Calculated properties

orthorhombic Y₃Sc₅N₈ in No. 25, neutral antisite scandium on the yttrium sublattice (Sc(Y)) (site 1 of 2), pure-element reservoirs, 32-atom supercell
functional: PBEsol
formation enthalpy: -0.5 eV

triclinic In₂PO₅ in No. 2, fluorine at the oxygen position (F(O)) (site 3 of 5), site fraction 1/20
functional: r2SCAN
remark: doubtful: it includes the strain energy of another functional's geometry
energy of substitution: 1.5 eV